DFT results

1. VSnS$_{2}$Se$_{2}$, free-standing 2D crystal, +0.75% uniaxial strain in its plane, at right angles to a shortest lattice vector: DFT (PBE) E$_{vac}$ − E$_{F}$ 5.67 eV
2. ZrSnSe$_{4}$, free-standing 2D crystal: RPBE E$_{vac}$ − E$_{F}$ 5.87 eV
3. hafnium ditelluride, free-standing 2D crystal: DFT (PBE) E$_{vac}$ − E$_{F}$ 4.75 eV
4. tungsten diselenide, free-standing 2D crystal, on the lattice of TiSe2: revPBE E$_{vac}$ − E$_{F}$ 4.65 eV
5. TiSeTe, free-standing 2D crystal: HSE03 (remark: doubtful: this k-mesh is coarse for a metal) E$_{vac}$ − E$_{F}$ 4.73 eV
6. HfZrSn$_{2}$Se$_{8}$, free-standing 2D crystal: DFT (PBEsol) E$_{vac}$ − E$_{F}$ 5.85 eV
7. NbWSe$_{4}$, free-standing 2D crystal: DFT (PBE) E$_{vac}$ − E$_{F}$ 5.30 eV
8. CrTaS4, sheet: DFT (PBE) (remark: not the ground state) E$_{vac}$ − E$_{F}$ 5.57 eV
9. W$_{2}$SSe$_{3}$, free-standing 2D crystal: RPBE E$_{vac}$ − E$_{F}$ 5.04 eV
10. NbWS$_{2}$Se$_{2}$, free-standing 2D crystal, +0.75% biaxial strain in its plane: r2SCAN+rVV10 (remark: doubtful) E$_{vac}$ − E$_{F}$ 5.94 eV
11. TaInPCl, free-standing 2D crystal, +1.5% biaxial strain in its plane: DFT (PBE) (remark: doubtful) E$_{vac}$ − E$_{F}$ 4.18 eV
12. NbSe2, sheet, +0.5% biaxial strain in its plane: DFT (PBEsol) E$_{vac}$ − E$_{F}$ 5.60 eV
13. indium antimonide, free-standing 2D crystal: LDA+SOC E$_{vac}$ − E$_{F}$ 4.54 eV
14. HfSnTe4, sheet: HSE06 hybrid DFT (remark: doubtful: this k-mesh is coarse for a metal) E$_{vac}$ − E$_{F}$ 5.53 eV
15. WSSe, free-standing 2D crystal: DFT (PBEsol) E$_{vac}$ − E$_{F}$ 5.24 eV
16. RuPd$_{4}$AlI$_{2}$, free-standing 2D crystal, +3% biaxial strain in its plane: DFT (PBE) E$_{vac}$ − E$_{F}$ 4.76 eV
17. IrAsI, free-standing 2D crystal: DFT (PBE) (remark: doubtful) E$_{vac}$ − E$_{F}$ 4.28 eV
18. TaWSe$_{4}$, free-standing 2D crystal: DFT-LDA E$_{vac}$ − E$_{F}$ 5.57 eV
19. MoVS$_{3}$Te, free-standing 2D crystal, -1.2% biaxial strain in its plane: DFT (PBEsol) (remark: doubtful) E$_{vac}$ − E$_{F}$ 5.84 eV
20. HfZrMoSe$_{6}$, free-standing 2D crystal: DFT (PBE) E$_{vac}$ − E$_{F}$ 5.29 eV
21. WMo2ReS8, sheet, -1.2% biaxial strain in its plane: DFT (PBE) E$_{vac}$ − E$_{F}$ 4.25 eV
22. HfVS$_{4}$, free-standing 2D crystal, +1.6% uniaxial strain in its plane, at right angles to a shortest lattice vector, other dimensions held: DFT-LDA E$_{vac}$ − E$_{F}$ 5.97 eV
23. tantalum disulfide, free-standing 2D crystal: revPBE E$_{vac}$ − E$_{F}$ 4.94 eV
24. SnSeTe, sheet: DFT (PBE) (remark: doubtful) E$_{vac}$ − E$_{F}$ 5.04 eV
25. iron(II) iodide, free-standing 2D crystal: DFT (PBE) E$_{vac}$ − E$_{F}$ 4.89 eV
26. SnTiS$_{2}$Se$_{2}$, free-standing 2D crystal, on the lattice of SnGeS2Se2: DFT (PBEsol) (remark: doubtful) E$_{vac}$ − E$_{F}$ 5.82 eV
27. indium(III) telluride, free-standing 2D crystal, +0.75% biaxial strain in its plane: DFT (PBE) E$_{vac}$ − E$_{F}$ 5.43 eV
28. VSeTe, free-standing 2D crystal: DFT-LDA E$_{vac}$ − E$_{F}$ 5.48 eV
29. TaWTe$_{4}$, free-standing 2D crystal, +3% biaxial strain in its plane: DFT (PBEsol) E$_{vac}$ − E$_{F}$ 4.96 eV
30. HfWS$_{2}$Se$_{2}$, free-standing 2D crystal, on the lattice of HfZrS2Se2: DFT (PBE) E$_{vac}$ − E$_{F}$ 5.19 eV
31. manganese phosphorus triselenide, free-standing 2D crystal: DFT-LDA (remark: not the ground state) E$_{vac}$ − E$_{F}$ 4.86 eV
32. Re$_{2}$S$_{3}$Se, free-standing 2D crystal: DFT-LDA (remark: doubtful) E$_{vac}$ − E$_{F}$ 4.85 eV